bare cobalt(0001), reaction Hf(NMe2)4 → C8H23HfN4* + H* (by C-H scission; Hf(NMe2)4 = tetrakis(dimethylamido)hafnium) at a full inhibitor layer of bis(dimethylamino)dimethylsilane (bound by SiMe2(NMe2)2 → SiC6H17N2* + ½ H2; 0.7 per nm²), lateral cell area: 1.47 nm² by r2SCAN+rVV10 → Bader charge on the reacting Co atom in the transition state 0.07 e, Bader charge on the reacting C atom in the transition state 0.42 e, Bader charge on the reacting H atom in the transition state -0.26 e